formula, space group, case, theory, remark, result
3C-SiC, F-43m, "Ag on Si's site, net spin 2 μB at charge -1 and 1 μB at charge -2", r2SCAN + one-dimensional multiphonon theory with HSE06 coupling, "the spin is unsure; one charge would lose its carrier to a band; such values missed their lab check badly, and real capture can be far faster", "electron capture cross-section σn at 300 K via direct multiphonon emission, defect charge q = -1 before capture 2e-18 cm²"
an extra Co atom in amorphous Zn2SiO4, -, Fermi level at mid-gap, r2SCAN, not checked against measurements; a learned potential made the glass, stable charge state q 2 e
monoclinic ZrO2, P21/c, "Cl on O's site, charge -1, at a 3-fold site of O, C1 symmetry", HSE06 at r2SCAN's lattice, -, average distance between the defect Cl atom and 2 neighboring Zr atoms 2.439 Å
"TiN(100) with each replaced N exchanged for 2 O, 11.2 per nm², starting from the bare surface", -, "recoil ejection of O from the surface, T = 0 K, cell area A = 0.71 nm², outward recoil ⊥ surface, O bound to 2 substrate Ti atoms, height −0.08 Å relative to the topmost atom", r2SCAN molecular dynamics, not checked against measurements, "estimated kinetic energy remaining in the outward motion of O once free of the surface, given a recoil of 11.31 eV 0.16 eV; estimated kinetic energy remaining in the outward motion of O once free of the surface, given a recoil of 13.15 eV 2.60 eV"
pristine Ta(110), -, "C atom (in C14H17Ru; bonded to H, 2 C and Ru, and to Ta of the surface) of reacted Ru(EtCp)2 (split into C14H17Ru (on Ta) and H (on Ta)), adsorption density 0.81 nm⁻²", PBEsol ΔSCF on r2SCAN+rVV10 geometries, not checked against measurements; other products may be lower, "core-level C 1s binding-energy shift (relative to C bonded to H, 2 C and Ru in gaseous Ru(EtCp)2, the lower in binding energy of 2 such, after adding the adsorbate-free surface's work function) -0.21 eV"
non-crystalline SiO2 with 4.1 surface OH per nm², -, "reaction O-H* + O-SiH2Me* → (O)2SiHMe* + H2 (later ligand exchange; following O-H* + SiH3Me → O-SiH2Me* + H2; the grafted Si is bonded to one O of the surface), lateral cell area of 1.45 nm²", transition-state theory on HSE06-D3(BJ)//r2SCAN+rVV10, r2SCAN+rVV10 missed its lab check on barriers; one patch of a glass that a learned potential made, common logarithm of the reaction rate constant over the barrier (s⁻¹) at T = 100 °C -5.4; common logarithm of the reaction rate constant over the barrier (s⁻¹) at T = 200 °C -1.8; common logarithm of the reaction rate constant over the barrier (s⁻¹) at T = 300 °C 0.5; common logarithm of the reaction rate constant over the barrier (s⁻¹) at T = 400 °C 2.2
"InN:Si (P6_3mc, N_Si = 8.9×10²⁰ cm⁻³, substitutional on 2.78% of the In sublattice)", -, "periodically repeated neutral dopants, lattice constants fixed at the undoped r2SCAN values, no SOC", r2SCAN, not checked against measurements, "doped-to-undoped band velocity ratio at the Fermi surface, corrected for supercell band folding 0.99; Bloch spectral weight of the unfolded band at the Fermi level EF 95 %; Si contribution to the band at the Fermi level 0.7 %; replaced-atom character of the undoped band at the Fermi surface 1.1 %"
"reaction Sn(OH)3-OSn(OH)2CH3 + H3PO4 (aqueous Sn–O cleavage, tin-oxo resist cluster model)", -, "1 M etchant, 3 more waters treated explicitly, bond from the metal to the incoming group forms first", LC-ωPBE-D3(BJ)/SMD//B3LYP-D4, "this method missed its lab check; rough, as its top isn't a saddle; the metal has fewer neighbors than in many solids, so may react far more easily than its film; the metal may hold too few waters; ωB97M-V's barriers on metals are below measured ones; forms with a further bridge, which can be much lower, were left out", "ΔG‡(25 °C, largest rise from reactants or any earlier minimum) 43.2 kJ mol⁻¹; per-bond log10 TST rate (rate in s⁻¹) for 1 M etchant at T = 25 °C 5.2"
H/Si(100)-(2×1) at 1 ML coverage (one H on each dimerized Si), -, "band of the antisymmetric C-H stretch of CH3 bonded to C (2 modes per cell) at the reacting site after the step Si-H* + Ru(EtCp)(dmpd) → Si-Ru(EtCp)* + Hdmpd (dmpd = 2,4-dimethylpentadienyl), A_cell = 1.2 nm²", rev-vdW-DF2, the product may have lower forms, harmonic vibrational frequency (intensity-weighted average) 3008 1/cm
Ni(CH3CH(CH2)NC(CH3)NCH(CH3)CH3) adsorbed on Ni/Si-terminated NiSi(010) (axes b < a < c), -, -, rev-vdW-DF2, this method missed its lab check, "formation energy ΔEf with respect to solid nickel and gaseous CH4, NH3 and H2 3.99 eV"
AlH(CH3) adsorbed on Al-terminated Al3Ta(110) precovered with 3.6 N(CH3)2 per nm², -, 1.4 nm² cell, RPBE//rev-vdW-DF2, the same calculation in rev-vdW-DF2 missed its lab check on clean surfaces; an adsorbed state may be short-lived, E_f relative to Al(s) and CH4(g) 0.39 eV; adsorption energy penalty vs. the clean surface (positive = weaker binding) 0.01 eV
C on Ga's site with added H near the interface of Si3N4 on the polar faces of GaN, -, "5.7 Å inside GaN from interface 1, Si3N4/GaN on the (0001) Ga face", r2SCAN, one site in one model; not checked against measurements, "binding energy (positive if bound) relative to interstitial H 4.9 Å into the GaN, Fermi level at the CBM of GaN 2.48 eV"
bare Ir(111) surface, -, "band of the symmetric C-H stretch of CH3 bonded to Si (3 modes per cell) at the reacting site before the step SiMe3* → SiMe2* + Me* (earlier: SiMe3(NMe2) dissociates at its bond to NMe2), A_cell = 1.0 nm²", PBEsol, such values missed their lab check in r2SCAN+rVV10, harmonic vibrational frequency (intensity-weighted average) 2919 1/cm
hydrogen interstitial close to the amorphous Al2O3/amorphous SiO2 interface, -, "0.7 Å from interface 1 in a-SiO2, bonded to 1 O for q = +1 and to 2 Al for q = -1", HISS, one site in one model; a metastable level in HSE06; the same calculation in HSE06 missed its lab check, "trap energy ET − EV for the +1/0 transition, with respect to the a-Al2O3 valence band 6.00 eV"
"hydroxylated wurtzite ZnO(10-10), with 3.0 terminal OH, 3.0 bridging OH and 3.0 H2O per nm²", -, "reaction O-H* + BCl3 → O-BCl2* + HCl (first ligand exchange), 1.34 nm² cell", RPBE//r2SCAN+rVV10, not checked against measurements; other bonds change too, "adsorption energy before reaction, E(adsorbed) − E(separated) -0.60 eV; E(separated products) − E(separated reactants) -0.27 eV"
orthorhombic Hf0.5Zr0.5O2 sandwiched between W(001) electrodes, -, Zr atom (bonded to 6 O at 2.07 to 2.53 Å and 1 H at 2.31 Å; bonded to the added H; 2.5 Å into the orthorhombic Hf0.5Zr0.5O2 from the electrode's outer plane that the polarization points away from) at interstitial H (1.5 Å into the orthorhombic Hf0.5Zr0.5O2 from the electrode's outer plane that the polarization points away from) in a stack, LAK ΔSCF on r2SCAN geometries, "atoms' shifts narrowly missed their lab check; one small model of the interface; without the defect, a final state screened by an electron from the metal, up to 1 eV under the poorly screened one; a final state screened by an electron from the metal, up to 1 eV under the poorly screened one", Zr 3d chemical shift relative to the same atom in the absence of the defect 0.25 eV